Simulation summary

formula & symmetry & case & functional & remark & surface energy [J/m²] \\
\hline
Po & R-3m & (10-10) surface, 8.2 Å film & PBEsol & - & 0.28 \\
AgGe$_{2}$As$_{3}$(010) & Cc, no. 9 & 12.2 Å thin film & r2SCAN & - & 0.58 \\
Cs2CaClI3 & Immm & (010) surface, 9.1 Å film & SevenNet-l3i5 (machine-learned potential) & - & 0.09 \\
Pb$_{2}$HgS$_{3}$(100) & C2/m, no. 12 & 18.0 Å thin film & SCAN+rVV10 & doubtful: it includes the strain energy of another functional's geometry & 0.50 \\
Ru$_{3}$GeSi$_{2}$(110) & P4/mmm, no. 123 & 8.3 Å thin film & HSE06 & doubtful: it includes the strain energy of another functional's geometry & 1.74 \\
Sr$_{3}$SiO(100) & Pnma, no. 62 & 7.1 Å thin film & PBEsol & - & 0.59 \\
CaNiIn$_{4}$(110) & Cmcm, no. 63 & 8.5 Å thin film & PBEsol & - & 0.96 \\
CsTiSeS$_{2}$(110) & P$\bar{1}$, no. 2 & 10.3 Å thin film & r2SCAN & doubtful: it includes the strain energy of another functional's geometry & 0.64 \\
Pd$_{3}$Ag$_{8}$(001) & C2/m, no. 12 & 9.8 Å thin film & PBEsol & - & 1.52 \\
MgNi$_{6}$Ge$_{6}$(10$\bar{1}$1) & P6/mmm, no. 191 & 11.4 Å thin film & r2SCAN & - & 1.07 \\
Eu$_{2}$PBr(10$\bar{1}$0) & R$\bar{3}$m, no. 166 & 7.3 Å thin film & PET-OMat-S (machine-learned potential) & - & 0.60 \\
CaMnF$_{6}$(010) & C2/m, no. 12 & 5.7 Å thin film & r2SCAN & - & 0.56 \\
YBiSe(100) & P4/nmm, no. 129 & 8.4 Å thin film & r2SCAN & - & 0.40 \\
MnAu$_{2}$Sn$_{6}$(001) & Immm, no. 71 & 7.1 Å thin film & optB88-vdW & doubtful: it includes the strain energy of another functional's geometry & 0.59 \\
Pt5In & Cmmm & (010) surface, 6.0 Å film & r2SCAN+D3(BJ)+SOC & doubtful: it includes the strain energy of another functional's geometry & 2.46 \\
YB(100) & Cmcm, no. 63 & 7.0 Å thin film & LDA & doubtful: it includes the strain energy of another functional's geometry & 1.84 \\
Sr$_{2}$SbSnP(010) & P2$_{1}$/m, no. 11 & 17.6 Å thin film & HSE06 & - & 0.60 \\
Mg$_{3}$SeTe$_{2}$(010) & Cc, no. 9 & 6.7 Å thin film & PBEsol & - & 0.44 \\
YCu4Al2 & I4/mmm & (101) surface, 4.0 Å film & WC & doubtful: it includes the strain energy of another functional's geometry & 1.66 \\
ordered Al$_{0.5}$Ga$_{0.5}$N(11$\bar{2}$0) & P3m1, no. 156 & 4.7 Å thin film & PBEsol & - & 2.22 \\
SrLaCu$_{2}$As$_{2}$(11$\bar{2}$0) & P$\bar{3}$m1, no. 164 & 4.2 Å thin film & SG4 & doubtful: it includes the strain energy of another functional's geometry & 1.14 \\
Ag$_{4}$Cu(110) & C2/c, no. 15 & 8.7 Å thin film & vdW-DF & doubtful: it includes the strain energy of another functional's geometry & 0.90 \\
Pt$_{8}$Ge(100) & I4/mmm, no. 139 & 16.5 Å thin film & MACE-MPA-0 (machine-learned potential) & - & 1.60 \\
RuRh$_{2}$Pt(100) & I$\bar{4}$m2, no. 119 & 5.7 Å thin film & PBEsol & - & 2.84 \\
Rb$_{3}$LuF$_{6}$(010) & C2/m, no. 12 & 6.6 Å thin film & HSE06 & - & 0.23 \\
MgSc$_{2}$N(10$\bar{1}$0) & P6$_{3}$/mmc, no. 194 & 8.3 Å thin film & PBEsol & - & 1.49 \\
ThCd$_{2}$(10$\bar{1}$1) & P6/mmm, no. 191 & 13.3 Å thin film & r2SCAN+SOC & - & 0.98 \\
Sc$_{2}$AgGa$_{2}$(100) & P4/mbm, no. 127 & 13.4 Å thin film & vdW-DF3-opt2 & doubtful: it includes the strain energy of another functional's geometry & 1.65 \\
V2WCr3 & Cmmm & (100) surface, 6.2 Å film & HSE06 & doubtful: it includes the strain energy of another functional's geometry & 3.63 \\
Ti$_{2}$Bi(100) & I4/mmm, no. 139 & 6.1 Å thin film & PET-MAD-S 1.6 (machine-learned potential) & - & 1.37 \\
W$_{6}$Mo(001) & I4/mmm, no. 139 & 11.0 Å thin film & r2SCAN+SOC & doubtful: it includes the strain energy of another functional's geometry & 4.36 \\
ordered CdS$_{0.5}$Se$_{0.5}$(11$\bar{2}$0) & P3m1, no. 156 & 8.4 Å thin film & PBEsol & - & 0.33 \\